Relaxed structures from a DFT study of the Sb vacancy at the Al core of the 30° Shockley partial in AlSb (F-43m)

They can include metastable forms and reference structures, such as a clean host or a free molecule. Learned potentials proposed many of the starting structures, and made any amorphous part.

The defect in the perfect supercell (Al288Sb287, net moment 1 μB), relaxed in r2SCAN:
575
Lattice="22.7057 -21.4071 0 22.7057 21.4071 0 0 0 17.4789" pbc="T T T"
Sb 22.698 -18.74 -0.002
Al 25.221 -17.847 0.003
Sb 25.22 -15.173 0.006
Al 20.181 -14.272 0.001
Al 27.742 -14.284 0.014
Sb 12.615 -11.595 -0.002
Sb 20.185 -11.595 0.004
Sb 27.722 -11.615 0.021
Al 15.138 -10.701 0.001
Al 22.709 -10.703 0.006
Al 30.234 -10.729 0.029
Sb 15.142 -8.024 0.003
Sb 22.727 -8.027 0.003
Al 10.09 -7.135 -0.001
Al 17.667 -7.131 0.004
Al 25.258 -7.14 -0.001
Sb 10.091 -4.459 0.001
Sb 17.663 -4.454 0.005
Sb 25.241 -4.464 0.001
Al 12.614 -3.564 0.004
Al 20.188 -3.566 0.005
Sb 5.042 -0.893 -0.001
Sb 12.613 -0.887 0.006
Sb 20.184 -0.889 0.005
Al 7.565 0.002 0.003
Al 15.134 0.012 0.006
Al 22.709 -0.001 0.002
Sb 7.565 2.679 0.007
Sb 15.13 2.691 0.007
Sb 22.706 2.675 0.001
Al 10.087 3.572 0.011
Al 17.656 3.577 0.004
Sb 10.083 6.249 0.021
Sb 17.652 6.253 0.001
Al 12.589 7.169 0
Sb 12.581 9.861 0.023
Al 36.564 -7.156 2.12
Al 31.587 -3.688 2.103
Sb 31.561 -0.982 2.144
Sb 18.837 13.387 2.112
Al 21.384 14.266 2.147
Al 21.44 -17.842 2.183
Sb 21.441 -15.166 2.187
Sb 29.006 -15.171 2.198
Al 16.398 -14.273 2.182
Al 23.964 -14.275 2.191
Sb 16.4 -11.595 2.185
Sb 23.961 -11.598 2.196
Sb 31.531 -11.604 2.206
Al 11.352 -10.703 2.183
Al 18.924 -10.701 2.189
Al 26.482 -10.71 2.205
Sb 34.056 -8.066 2.157
Sb 11.354 -8.026 2.185
Sb 18.932 -8.023 2.19
Sb 26.521 -8.035 2.184
Al 29.055 -7.15 2.186
Al 13.88 -7.133 2.189
Al 21.46 -7.135 2.189
Sb 6.303 -4.461 2.181
Sb 13.877 -4.456 2.189
Sb 21.452 -4.459 2.19
Sb 29.033 -4.481 2.172
Sb 36.571 -4.477 2.154
Al 8.827 -3.567 2.185
Al 16.401 -3.561 2.191
Al 23.977 -3.572 2.186
Al 39.087 -3.575 2.166
Sb 1.253 -0.899 2.179
Sb 8.828 -0.891 2.187
Sb 16.397 -0.883 2.192
Sb 23.972 -0.895 2.187
Sb 39.098 -0.899 2.172
Al 3.776 -0.006 2.184
Al 11.351 0.004 2.191
Al 18.922 0.004 2.19
Al 26.497 -0.01 2.18
Al 34.058 -0.022 2.163
Al 41.62 -0.005 2.176
Sb 3.778 2.67 2.188
Sb 11.35 2.681 2.195
Sb 18.918 2.681 2.189
Sb 26.493 2.668 2.182
Sb 34.058 2.658 2.172
Sb 41.623 2.672 2.179
Al 6.301 3.562 2.193
Al 13.867 3.59 2.19
Al 21.443 3.569 2.186
Al 29.018 3.554 2.178
Al 36.579 3.559 2.175
Sb 21.439 6.245 2.183
Sb 29.014 6.233 2.18
Sb 36.581 6.238 2.179
Sb 13.859 6.272 2.189
Al 8.821 7.133 2.208
Al 23.964 7.133 2.181
Al 31.535 7.132 2.18
Al 16.384 7.156 2.178
Sb 16.372 9.835 2.165
Sb 23.959 9.809 2.177
Sb 31.534 9.809 2.181
Al 11.358 10.679 2.246
Al 18.898 10.713 2.17
Al 26.484 10.697 2.178
Sb 26.481 13.374 2.175
Al 29.006 14.269 2.18
Sb 21.427 16.941 2.168
Al 23.954 17.831 2.175
Sb 32.808 -4.481 4.348
Sb 40.358 -4.463 4.349
Al 35.326 -3.577 4.343
Al 30.298 -0.05 4.334
Sb 15.123 13.378 4.318
Sb 22.672 13.38 4.335
Al 17.644 14.268 4.339
Sb 22.702 -18.734 4.368
Al 25.224 -17.843 4.373
Sb 17.66 -15.163 4.368
Sb 25.225 -15.167 4.377
Al 20.183 -14.27 4.372
Al 27.747 -14.277 4.382
Sb 12.616 -11.596 4.367
Sb 20.184 -11.593 4.376
Sb 27.749 -11.602 4.386
Al 15.14 -10.701 4.371
Al 22.707 -10.703 4.38
Al 30.274 -10.717 4.389
Sb 15.147 -8.023 4.374
Sb 22.726 -8.027 4.375
Sb 30.28 -8.042 4.387
Al 32.796 -7.15 4.354
Al 10.088 -7.135 4.369
Al 17.673 -7.129 4.378
Al 25.254 -7.14 4.373
Sb 10.089 -4.459 4.37
Sb 17.664 -4.451 4.378
Sb 25.245 -4.465 4.369
Al 5.038 -3.573 4.365
Al 12.613 -3.564 4.374
Al 20.191 -3.566 4.377
Al 27.772 -3.582 4.362
Sb 5.04 -0.897 4.369
Sb 12.612 -0.887 4.376
Sb 20.184 -0.889 4.376
Sb 27.764 -0.907 4.362
Sb 35.322 -0.9 4.352
Sb 42.884 -0.894 4.36
Al 7.563 -0.004 4.373
Al 15.133 0.013 4.376
Al 22.71 -0.002 4.373
Al 37.842 -0.002 4.357
Sb 30.286 2.638 4.35
Sb 7.564 2.671 4.378
Sb 15.129 2.691 4.377
Sb 22.704 2.675 4.372
Sb 37.842 2.674 4.362
Al 10.086 3.565 4.382
Al 17.654 3.579 4.371
Al 25.23 3.561 4.368
Al 32.8 3.557 4.356
Al 40.365 3.568 4.364
Sb 10.086 6.239 4.388
Sb 25.225 6.239 4.367
Sb 32.798 6.236 4.362
Sb 17.647 6.256 4.364
Al 12.61 7.129 4.396
Al 20.172 7.142 4.364
Al 27.751 7.126 4.365
Al 35.32 7.133 4.364
Sb 12.616 9.798 4.423
Sb 20.167 9.819 4.356
Sb 27.746 9.804 4.365
Al 15.131 10.705 4.369
Al 22.692 10.704 4.359
Al 30.269 10.701 4.365
Sb 30.268 13.378 4.366
Al 25.204 14.265 4.351
Sb 25.219 16.942 4.36
Al 20.174 17.837 4.356
Al 22.701 21.404 4.365
Al 36.581 -7.133 6.51
Sb 36.585 -4.459 6.531
Al 31.547 -3.579 6.535
Al 39.105 -3.566 6.535
Sb 1.259 -0.894 6.55
Sb 31.546 -0.905 6.542
Sb 39.105 -0.89 6.542
Al 34.065 -0.004 6.537
Al 41.627 0.002 6.546
Sb 34.062 2.673 6.543
Sb 41.627 2.678 6.55
Al 29.024 3.54 6.54
Al 36.583 3.57 6.546
Sb 29.017 6.223 6.545
Al 31.535 7.131 6.545
Sb 23.953 9.812 6.548
Sb 31.534 9.809 6.549
Al 18.915 10.705 6.549
Al 26.48 10.698 6.548
Sb 18.916 13.38 6.524
Sb 26.469 13.375 6.542
Al 21.437 14.27 6.535
Al 28.998 14.267 6.548
Sb 21.439 16.946 6.54
Al 23.962 17.837 6.546
Al 21.444 -17.838 6.554
Sb 21.445 -15.161 6.557
Sb 29.011 -15.166 6.566
Al 16.401 -14.267 6.553
Al 23.968 -14.271 6.562
Sb 16.403 -11.591 6.557
Sb 23.972 -11.595 6.565
Sb 31.536 -11.599 6.577
Al 11.352 -10.703 6.551
Al 18.927 -10.698 6.561
Al 26.496 -10.706 6.572
Sb 11.353 -8.026 6.553
Sb 18.944 -8.021 6.563
Sb 26.506 -8.031 6.569
Sb 34.062 -8.03 6.557
Al 13.878 -7.132 6.557
Al 21.476 -7.134 6.57
Al 29.028 -7.141 6.576
Sb 6.3 -4.463 6.551
Sb 13.877 -4.454 6.559
Sb 21.458 -4.458 6.561
Sb 29.026 -4.468 6.555
Al 8.825 -3.57 6.556
Al 16.399 -3.554 6.562
Al 23.986 -3.575 6.559
Sb 8.826 -0.893 6.559
Sb 16.392 -0.874 6.567
Sb 23.978 -0.898 6.557
Al 3.781 -0.002 6.554
Al 11.348 0.002 6.563
Al 18.92 0.009 6.56
Al 26.505 -0.013 6.552
Sb 3.782 2.674 6.558
Sb 11.348 2.678 6.568
Sb 18.913 2.686 6.56
Sb 26.496 2.664 6.551
Al 6.304 3.566 6.562
Al 13.871 3.572 6.572
Al 21.439 3.572 6.556
Sb 13.871 6.245 6.582
Sb 21.432 6.25 6.553
Sb 36.583 6.246 6.55
Al 8.828 7.133 6.573
Al 16.393 7.139 6.558
Al 23.959 7.135 6.55
Sb 16.394 9.813 6.553
Al 11.35 10.703 6.597
Sb 22.707 -18.729 8.739
Al 25.229 -17.837 8.743
Sb 17.665 -15.157 8.739
Sb 25.231 -15.161 8.746
Al 20.188 -14.265 8.743
Sb 12.615 -11.593 8.737
Sb 20.192 -11.588 8.746
Al 15.139 -10.699 8.74
Sb 15.144 -8.022 8.741
Al 10.086 -7.136 8.737
Al 17.669 -7.129 8.743
Sb 10.089 -4.458 8.741
Sb 17.665 -4.452 8.744
Sb 25.248 -4.464 8.75
Sb 32.813 -4.46 8.724
Sb 40.367 -4.456 8.72
Al 5.04 -3.57 8.737
Al 12.613 -3.563 8.745
Al 20.191 -3.564 8.744
Al 27.773 -3.582 8.749
Al 35.334 -3.563 8.719
Sb 5.042 -0.893 8.74
Sb 12.611 -0.885 8.749
Sb 20.186 -0.887 8.743
Sb 27.764 -0.905 8.742
Sb 35.326 -0.888 8.722
Sb 42.89 -0.889 8.73
Al 0 0.002 8.735
Al 7.565 0.001 8.744
Al 22.712 -0.001 8.74
Al 30.289 -0.021 8.738
Al 37.847 0.006 8.726
Sb 7.566 2.677 8.748
Sb 22.706 2.676 8.738
Sb 30.282 2.658 8.735
Sb 37.846 2.682 8.731
Al 17.652 3.578 8.749
Al 25.232 3.562 8.735
Al 32.799 3.568 8.727
Al 40.369 3.573 8.735
Sb 25.226 6.24 8.733
Sb 32.797 6.244 8.731
Al 20.172 7.14 8.743
Al 27.753 7.123 8.73
Al 35.321 7.138 8.735
Sb 20.165 9.817 8.743
Sb 27.748 9.802 8.731
Al 15.133 10.707 8.738
Al 22.692 10.703 8.736
Al 30.27 10.7 8.733
Sb 15.151 13.381 8.682
Sb 22.686 13.379 8.731
Sb 30.266 13.378 8.733
Al 17.665 14.276 8.71
Al 25.214 14.267 8.733
Sb 25.222 16.944 8.733
Al 20.183 17.842 8.726
Al 27.753 -14.269 8.751
Sb 27.76 -11.594 8.757
Al 22.718 -10.698 8.752
Al 30.285 -10.706 8.764
Sb 22.748 -8.022 8.76
Sb 30.299 -8.031 8.764
Al 25.287 -7.139 8.779
Al 32.811 -7.128 8.76
Al 15.13 0.022 8.757
Sb 15.122 2.704 8.772
Al 10.087 3.574 8.752
Sb 10.089 6.249 8.76
Sb 17.645 6.254 8.752
Al 12.61 7.149 8.768
Sb 12.611 9.822 8.787
Al 21.449 -17.833 10.924
Sb 21.453 -15.156 10.928
Sb 29.016 -15.157 10.936
Al 16.401 -14.267 10.923
Al 23.977 -14.263 10.932
Sb 16.402 -11.59 10.925
Sb 23.985 -11.586 10.936
Al 11.351 -10.703 10.922
Al 18.926 -10.698 10.928
Al 26.512 -10.693 10.945
Sb 11.352 -8.026 10.922
Sb 18.933 -8.021 10.929
Al 13.877 -7.133 10.926
Al 21.461 -7.133 10.932
Al 36.61 -7.135 10.861
Sb 6.304 -4.46 10.922
Sb 13.877 -4.456 10.928
Sb 21.454 -4.457 10.93
Sb 29.041 -4.471 10.94
Sb 36.587 -4.454 10.903
Al 8.828 -3.565 10.926
Al 16.4 -3.561 10.929
Al 23.98 -3.569 10.931
Al 31.565 -3.603 10.927
Al 39.103 -3.56 10.9
Sb 1.259 -0.893 10.921
Sb 8.829 -0.887 10.929
Sb 16.398 -0.883 10.933
Sb 23.974 -0.893 10.926
Sb 31.554 -0.918 10.927
Sb 39.109 -0.884 10.91
Al 3.782 0.001 10.925
Al 11.351 0.011 10.934
Al 18.923 0.006 10.929
Al 26.499 -0.007 10.925
Al 34.062 0.009 10.903
Al 41.63 0.006 10.914
Sb 3.784 2.678 10.928
Sb 11.348 2.691 10.94
Sb 18.919 2.682 10.93
Sb 26.494 2.67 10.921
Sb 34.06 2.683 10.912
Sb 41.632 2.682 10.92
Al 6.307 3.573 10.932
Al 21.444 3.569 10.925
Al 29.02 3.554 10.92
Al 36.584 3.572 10.916
Sb 21.44 6.245 10.923
Sb 29.015 6.233 10.919
Sb 36.583 6.248 10.92
Al 23.965 7.133 10.92
Al 31.536 7.133 10.918
Al 8.829 7.152 10.942
Al 16.38 7.152 10.937
Sb 16.367 9.826 10.941
Sb 23.96 9.81 10.918
Sb 31.534 9.81 10.919
Al 18.896 10.709 10.929
Al 26.486 10.697 10.917
Sb 18.886 13.384 10.919
Sb 26.481 13.375 10.917
Al 21.419 14.27 10.919
Al 29.006 14.27 10.92
Sb 21.437 16.946 10.914
Al 23.962 17.837 10.918
Sb 31.547 -11.581 10.953
Al 34.071 -10.68 10.982
Sb 26.588 -8.019 10.969
Sb 34.097 -8.012 10.955
Al 29.151 -7.143 11.012
Al 13.857 3.621 10.96
Sb 13.839 6.314 10.992
Al 22.704 -21.404 13.106
Sb 22.709 -18.727 13.109
Al 25.233 -17.83 13.113
Sb 17.664 -15.158 13.108
Sb 25.242 -15.152 13.117
Al 20.187 -14.266 13.111
Al 27.767 -14.252 13.122
Sb 12.615 -11.594 13.107
Sb 20.188 -11.59 13.113
Sb 27.783 -11.572 13.127
Al 15.138 -10.701 13.11
Al 22.712 -10.7 13.115
Al 30.309 -10.662 13.143
Sb 15.142 -8.024 13.111
Sb 22.729 -8.024 13.115
Al 10.089 -7.135 13.108
Al 17.667 -7.131 13.114
Al 25.259 -7.139 13.119
Sb 10.091 -4.458 13.11
Sb 17.663 -4.454 13.114
Sb 25.244 -4.463 13.114
Sb 32.851 -4.486 13.121
Sb 40.357 -4.455 13.087
Al 5.042 -3.567 13.107
Al 12.614 -3.564 13.113
Al 20.188 -3.565 13.114
Al 27.771 -3.577 13.119
Al 35.332 -3.52 13.081
Sb 5.045 -0.889 13.11
Sb 12.613 -0.886 13.116
Sb 20.185 -0.889 13.114
Sb 27.761 -0.901 13.11
Sb 35.328 -0.857 13.087
Sb 42.885 -0.891 13.101
Al 7.568 0.008 13.114
Al 15.134 0.013 13.117
Al 22.71 0 13.111
Al 30.289 -0.024 13.111
Al 37.851 0.012 13.095
Sb 7.571 2.687 13.118
Sb 15.131 2.692 13.122
Sb 22.706 2.676 13.11
Sb 30.282 2.656 13.106
Sb 37.848 2.685 13.101
Al 10.092 3.589 13.125
Al 17.657 3.578 13.116
Al 25.231 3.563 13.107
Al 32.799 3.564 13.102
Al 40.37 3.574 13.104
Sb 25.228 6.24 13.105
Sb 32.797 6.241 13.104
Sb 10.088 6.272 13.132
Sb 17.651 6.254 13.115
Al 20.177 7.138 13.108
Al 27.753 7.128 13.104
Al 35.32 7.136 13.105
Sb 20.171 9.814 13.106
Sb 27.749 9.805 13.103
Al 15.088 10.729 13.12
Al 22.696 10.702 13.103
Al 30.272 10.701 13.105
Sb 15.072 13.397 13.09
Sb 22.688 13.379 13.101
Sb 30.271 13.378 13.105
Al 17.614 14.282 13.108
Al 25.216 14.268 13.102
Sb 25.224 16.945 13.103
Al 20.177 17.841 13.097
Sb 30.539 -7.993 13.205
Al 12.572 7.263 13.188
Sb 12.517 9.99 13.286
Al 33.208 -7.152 13.356
Al 36.127 -7.167 15.061
Sb 36.533 -4.497 15.248
Al 21.438 -17.845 15.293
Sb 21.443 -15.166 15.295
Sb 29.028 -15.138 15.308
Al 16.399 -14.27 15.293
Al 23.967 -14.272 15.299
Sb 16.401 -11.593 15.295
Sb 23.971 -11.595 15.3
Sb 31.547 -11.542 15.338
Al 11.352 -10.703 15.292
Al 18.924 -10.7 15.297
Al 26.495 -10.704 15.304
Sb 11.354 -8.026 15.293
Sb 18.932 -8.023 15.298
Sb 26.534 -8.03 15.295
Al 29.074 -7.158 15.288
Al 13.878 -7.133 15.296
Al 21.46 -7.134 15.299
Sb 6.304 -4.461 15.291
Sb 13.877 -4.456 15.298
Sb 21.452 -4.458 15.299
Sb 29.039 -4.478 15.295
Al 8.828 -3.566 15.295
Al 16.4 -3.561 15.299
Al 23.977 -3.57 15.296
Al 31.576 -3.614 15.299
Al 39.074 -3.604 15.268
Sb 1.26 -0.891 15.29
Sb 8.828 -0.889 15.297
Sb 16.397 -0.883 15.301
Sb 23.972 -0.894 15.296
Sb 31.552 -0.929 15.294
Sb 39.083 -0.918 15.278
Al 3.784 0.005 15.293
Al 11.351 0.006 15.301
Al 18.922 0.005 15.299
Al 26.497 -0.007 15.294
Al 34.061 -0.004 15.283
Al 41.61 -0.015 15.285
Sb 3.789 2.684 15.297
Sb 11.35 2.684 15.305
Sb 18.919 2.681 15.299
Sb 26.493 2.669 15.292
Sb 34.059 2.672 15.287
Sb 41.62 2.665 15.289
Al 6.313 3.586 15.301
Al 13.867 3.59 15.303
Al 21.444 3.569 15.295
Al 29.019 3.554 15.29
Al 36.581 3.566 15.288
Sb 21.44 6.245 15.293
Sb 29.015 6.233 15.289
Sb 36.582 6.243 15.29
Sb 13.864 6.273 15.31
Al 23.965 7.133 15.29
Al 31.536 7.132 15.289
Al 8.851 7.172 15.319
Al 16.39 7.155 15.299
Sb 16.373 9.829 15.293
Sb 23.961 9.809 15.288
Sb 31.535 9.809 15.29
Al 18.9 10.704 15.286
Al 26.485 10.698 15.288
Sb 18.887 13.38 15.276
Sb 26.481 13.376 15.287
Al 21.419 14.271 15.283
Al 29.006 14.27 15.29
Sb 21.435 16.946 15.282
Al 23.961 17.838 15.287
Al 33.946 -10.316 15.51
Al 32.942 -7.491 17.248
Sb 14.922 13.415 17.286
Sb 32.851 -4.704 17.39
Al 35.297 -3.612 17.441
Al 17.515 14.264 17.395
Sb 17.658 -15.168 17.477
Sb 30.316 -8.067 17.47
Sb 40.336 -4.471 17.455
Al 5.04 -3.57 17.475
Al 27.767 -3.582 17.47
Sb 27.761 -0.905 17.476
Sb 35.31 -0.928 17.459
Sb 42.875 -0.903 17.468
Al 30.288 -0.025 17.471
Al 37.83 -0.021 17.465
Sb 30.28 2.656 17.474
Sb 37.837 2.66 17.47
Al 25.23 3.563 17.477
Al 32.798 3.563 17.472
Al 40.359 3.561 17.473
Sb 25.227 6.24 17.475
Sb 32.797 6.24 17.474
Al 20.177 7.139 17.477
Al 27.752 7.127 17.474
Al 35.32 7.135 17.475
Sb 20.169 9.815 17.471
Sb 27.749 9.805 17.473
Al 15.098 10.747 17.464
Al 22.694 10.701 17.47
Al 30.272 10.701 17.475
Sb 22.687 13.377 17.464
Sb 30.271 13.378 17.475
Al 25.214 14.267 17.47
Sb 25.222 16.944 17.471
Al 20.161 17.827 17.462
Al 22.694 21.398 17.473
